Calculated properties

Fr3PoF8 (I-42m) by r²SCAN -> magnetic moment at the Po site 0.13 Bohr magnetons